Calculated properties

amorphous In-Ga oxide (In:Ga = 3:1), O atom (bonded to 3 In and 1 Ga; 3.62 Å from the defect) at interstitial H (charge -1; as H on metal; nearest metals In at 1.7 Å, In at 2.1 Å, In at 2.9 Å, Ga at 3.0 Å and In at 3.6 Å) | r²SCAN (remark: such values missed their lab check; a learned potential made the glass; usually not the lowest form at this charge; includes a lasting rearrangement of the glass) | ¹⁷O C_Q 2.72 MHz | asymmetry η_Q of the quadrupole coupling tensor 0.64
underdense amorphous InGaZnO₄ of density 5.53 g/cm³, O atom (bonded to 1 In, 1 Ga and 2 Zn; 3.21 Å from the defect) at an O vacancy with one H 4.3 Å away (charge +1; as H on metal; the missing O was bonded to 3 Ga and 1 Zn; the metals nearest to the vacant site are Ga at 2.1 Å, Zn at 2.2 Å, Ga at 2.4 Å, Ga at 2.5 Å and Ga at 3.1 Å) | LAK on r²SCAN geometries (remark: such values missed their lab check; a learned potential made the glass; the structure isn't a minimum in HSE06) | ¹⁷O C_Q 2.00 MHz
zinc-blende SiGe [F-43m], interstitial W, an ordered alloy, charge +1, spin 1/2, about C3v symmetry, nucleus: Ge with 4 Si at 2.40 Å, 4.92 Å from the atom with the most spin | HSE06 (remark: sensitive to the k-mesh; the isotropic part lacks core polarization) | a_iso(⁷³Ge) -23.6 MHz | uniaxial part (A∥ − A_iso)/2 of the Ge-73 hyperfine tensor -4.36 MHz
Ru2Al3 [I4/mmm], Ar migration by the interstitial mechanism, in the fastest direction, within the (001) plane | RPBE + harmonic transition-state theory on rescaled r²SCAN geometries and vibrations (remark: not checked against measurements; the small cell strains the interstitial, raising its energy; the small cell strains the saddle, raising its energy; a lower path may have been missed; most of the impurity would be trapped at vacancies, so a measured diffusivity would be lower) | common logarithm of the diffusion constant in m² s⁻¹ at 100 °C -12.8 | common logarithm of the diffusion constant in m² s⁻¹ at 400 °C -10.1 | common logarithm of the diffusion constant in m² s⁻¹ at 800 °C -8.8 | diffusion E_a (local Arrhenius slope, 400 °C) 0.45 eV | log10 of the diffusion pre-exponential factor D_0 (m²/s) at 400 °C -6.7
amorphous hydrogenated silicon carbide (a-SiC:H) containing 42 at.% hydrogen (Si₄₀C₄₄H₆₀ model), reaction Si-C + HCl → Si-Cl + H-C of one molecule with one Si-C bond, at one 1.92 Å bond picked as typical, with the attacked Si bonded to 4 C, and the leaving C to 2 H and 2 Si at angles of 103°, 109° and 120° to the bond | rev-vdW-DF2 on r²SCAN+rVV10 geometries (remark: not checked against measurements; the glass is a bond-switching model) | ΔE(free molecule + empty glass → pre-reaction complex) 2.35 eV
Zn dopant at the coincidence-site-lattice interface between Ru(0001) and two stacked graphene sheets, one solute atom per 0.82 nm², matched at 13:16 surface cells, rotated by 13.9°, graphene strained by -1% and -1% | RPBE+D4 (remark: the same calculation in r2SCAN missed its lab check; an idealized interface, with no sites tried inside the graphene; its dispersion energy is unsure; its electronic state is unsure) | effect of solute on work of separation, per solute atom, Rice-Wang (positive = cohesion-enhancing, negative = embrittling), Ru-side fracture surface carrying the solute -0.10 eV
cubic W [Im3̄m, no. 229], interstitial O-O pair, 108-site supercell, 2.19 Å apart, sharing 2 host neighbours, each O beside 4 W | r²SCAN | relaxation volume change ΔV_rel on pairing -1.0 Å^3 | maximum displacement d_max of the host atoms 0.28 Å | q_Bader(O) -1.26 e | nearest O–W separation 1.94 Å
orthorhombic TiSi₂ [Cmcm, no. 63], vacancy-mediated Zn diffusion, on Si's site, paired with a vacancy of Si, axes a < c < b | PBEsol on r²SCAN geometries (remark: not checked against measurements; activation energies built on it missed their lab check) | migration energy along [100] 0.68 eV | upper-bound migration barrier for diffusion in the (010) plane 0.69 eV | upper bound on the 3D migration barrier 1.93 eV | E_saddle,max (solute hops) − E_min (solute–vacancy pair) 0.60 eV
the gas-phase oxidative addition Rh(hfac)(CO)2 + CH3OH → RhH(CH3O)(hfac)(CO)2, hfac: hexafluoroacetylacetonate | ωB97X-D3(BJ) | ΔS‡ (298 K, 1 bar, singlet path, vs. separated reactants) -157.5 J/(mol K) | zero-point energy of the singlet transition state relative to the separated reactants -7.6 kJ/mol
Si₂₈B₂₄N₅₄C₈H₁₀ model of amorphous SiBCN with 8 at.% hydrogen, reaction B-N + HBr → B-Br + H-N of one molecule with one B-N bond, mean over 2 typical bonds | r²SCAN+rVV10 (remark: barely checked against measurements; the glass is a bond-switching model; this glass's gap and easiest reactions may be those of defects; probably about 0.2 eV too low, to judge by coupled cluster on molecules; many such bonds gave no path; the molecule may have easier ways to react; at some sites the attacked bond doesn't fully break) | relative TS energy ΔE_TS (w.r.t. the gas-phase reactant and guest-free glass) 2.33 eV | activation energy E_a from the lowest-energy pre-reaction state at the bond 1.61 eV
vapor-phase exchange reaction [Rh(hfac)(CO)₂] + AlH(CH₃)₂ → RhH(CO)₂ + [Al(hfac)(CH₃)₂], hfac: hexafluoroacetylacetonate | transition-state theory with Eckart tunneling on ωB97M-V//ωB97X-D3(BJ) (remark: not checked against measurements; overstated, as the saddle lies below the reactants) | high-pressure-limit log₁₀(reaction efficiency per collision) at 100 °C -2.2 | high-pressure-limit log₁₀(reaction efficiency per collision) at 200 °C -3.0 | high-pressure-limit log₁₀(reaction efficiency per collision) at 300 °C -3.5 | high-pressure-limit log₁₀(reaction efficiency per collision) at 400 °C -3.8
wurtzite AlN [P63mc], Sn on Al's site, charge 0, spin 1/2, about Cs symmetry, nucleus: N with 3 Al at 1.89 to 1.91 Å and 1 Sn at 2.10 Å, 2.1 Å from the atom with the most spin | r²SCAN on HSE06 geometries (remark: this charge is never the stable one; in a test radical the isotropic part was over 25% off the all-electron value) | ¹⁴N isotropic hyperfine coupling constant 11.9 MHz | nitrogen-14 anisotropic hyperfine parameter (A∥ − a)/2 0.64 MHz
gas-phase reaction RhF₆ + HCOOH → Rh(HCOO)F₅ + HF | transition-state theory with Eckart tunneling on PW6B95-D3(BJ)//ωB97X-D3(BJ) (remark: the same calculation in ωB97M-V missed its lab check on rates; another path may be far faster) | log10 of the high-pressure-limit rate constant (cm³ molecule⁻¹ s⁻¹) at 100 °C -25.3 | log10 of the high-pressure-limit rate constant (cm³ molecule⁻¹ s⁻¹) at 200 °C -22.7 | log10 of the high-pressure-limit rate constant (cm³ molecule⁻¹ s⁻¹) at 300 °C -20.9 | log10 of the high-pressure-limit rate constant (cm³ molecule⁻¹ s⁻¹) at 400 °C -19.6
hexagonal VN [P6̄m2, no. 187], vacancy-mediated In diffusion, starting from In on N's site and a vacancy of N, whose lowest pair has In moved to V's site | r²SCAN (remark: a structure wasn't relaxed in its final electronic state) | Bader charge of In in the lowest-energy configuration 0.61 e | magnetic moment of the indium atom in the minimum-energy configuration 0.01 μB | defect relaxation volume in the ground state 17.5 Å^3 | minimum In-N distance in the ground state 2.25 Å | minimum In-V distance in the ground state 2.58 Å
gaseous Ru(C4H6), name: (butadiene)ruthenium | G0W0@ωB97X-D3(BJ)//ωB97X-D3(BJ) (remark: not checked against measurements) | binding energy of the occupied level numbered 1 from the HOMO, degenerate sets counted once 6.4 eV | binding energy of the occupied level numbered 2 from the HOMO, degenerate sets counted once 7.3 eV | binding energy of the occupied level numbered 3 from the HOMO, degenerate sets counted once 8.6 eV | binding energy of the occupied level numbered 4 from the HOMO, degenerate sets counted once 9.5 eV | binding energy of the occupied level numbered 5 from the HOMO, degenerate sets counted once 10.9 eV | binding energy of the occupied level numbered 6 from the HOMO, degenerate sets counted once 12.7 eV
solid Mn(C7H11)(CO)3 (C7H11 has SMILES C=C(C)[CH-]C(=C)C), molecular crystal, space group P21/m, 2 formula units per primitive cell | PBE0-D4//rev-vdW-DF2 (remark: the same calculation in rev-vdW-DF2 missed its lab check on differences between like compounds; melting and decomposition are ignored; this method overstates metal-organics' vapor pressures, on average over tenfold) | decimal logarithm of the saturated vapour pressure in Pa at 0 °C 1.8 | decimal logarithm of the saturated vapour pressure in Pa at 25 °C 3.0 | decimal logarithm of the saturated vapour pressure in Pa at 50 °C 4.0 | decimal logarithm of the saturated vapour pressure in Pa at 100 °C 5.5 | T_sub(P_vap = 1 Torr) 280 K